r2SCAN+rVV10 run on methylated amorphous SiO2 (a model of SiOCH), with 2.8 Si-CH3 and 1.4 OH per nm², carrying the product of O-H* + Mo(cht)(CO)3 → O-Mo(CO)3(cht·H)*, reaction Mo(CO)3(cht·H)* + H2 → MoH(CO)3* + cht·H2, supercell area of 1.45 nm² (remark: not checked against measurements; a higher saddle may lie on the way; one patch of a glass that a learned potential made; the precursor's own reaction is doubtful; the slab may have a lower form) finished: activation barrier from the adsorbed state = 1.03 eV, E_TS relative to the separated reactants = 0.96 eV
r2SCAN+rVV10 run on bare Cu(111), dimethylbis(methylcyclopentadienyl)hafnium adsorbed, 1.48 nm² cell finished: energy of molecular adsorption, with negative values meaning bound = -1.14 eV